When Ca2IrIn8 (space group P4/mmm, no. 123) is calculated with DFT (r2SCAN), the worst-axis resistivity scaling figure of merit ρ_0 × λ is 24.8 ×10⁻¹⁶ Ω m².
We ran DFT (r2SCAN) on Zr6BSb2 (space group P-62m, no. 189) and found that its wavelength of the dip in R(λ) is 460 nm and its reflectance at the dip is 38 %.
We ran DFT (r2SCAN) on YRu4B4 (space group I4_1/acd, no. 142) and found that its density of electronic states at ε_F is 0.77 per eV per atom.
When CaY2CuAu2In3 (space group Amm2) is calculated with DFT (r2SCAN), the average Bader charge of Ca is 1.38 e, the average Bader charge of Y is 1.71 e, the average Bader charge of Cu is -0.74 e, the average Bader charge of Au is -1.66 e and the average Bader charge of In is -0.25 e.
When La3NiRh2InSn2 (space group Amm2, no. 38) is calculated with DFT (r2SCAN), the density of electronic states at ε_F is 0.70 per eV per atom.
When Pd2HfTe3 (space group P2_1/m, no. 11) is calculated with r2SCAN+rVV10, the worst-axis resistivity scaling figure of merit ρ_0 × λ is 76.0 ×10⁻¹⁶ Ω m².
When PdPt4S8 (space group R-3m, no. 166) is calculated with DFT (r2SCAN), the wavelength of the dip in R(λ) is 720 nm and the reflectance at the dip is 35 %.
When Tl3In3SnBr8 (space group R-3m, no. 166) is calculated with hybrid DFT (HSE06), the calculated band-gap energy is 2.22 eV.
We ran DFT (r2SCAN) on TmCo5P3 (space group Pnma, no. 62) and found that its number of electrons in occupied 5d states per Tm atom is 2.5, its number of electrons in occupied 3d states per Co atom is 7.9, its centre of gravity of the occupied Co 3d states with respect to the Fermi energy is -2.17 eV, its number of electrons in occupied 3p states per P atom is 3.7 and its centre of gravity of the occupied P 3p states with respect to the Fermi energy is -5.36 eV.
When La5NiPb3 (space group P6_3/mcm, no. 193) is calculated with DFT (r2SCAN), the minimum La–Ni interatomic distance is 2.91 Å and the minimum La–Pb interatomic distance is 3.36 Å.
We ran DFT (r2SCAN) on K2UO2F4 (space group C2/m, no. 12) and found that its calculated band-gap energy is 2.96 eV.
When Ra2NpCmO6 (space group C2/m, no. 12) is calculated with DFT (r2SCAN), the total moment μ_tot is 0.00 μB per formula unit.